DFT results

Al4InGaN2As4 (Cm)
functional: r²SCAN
remark: doubtful: the cell and its end members may not have kept one structure
mixing enthalpy with respect to Cm In5GaN2As4 and Cm Al5GaN2As4: 27.13 meV per atom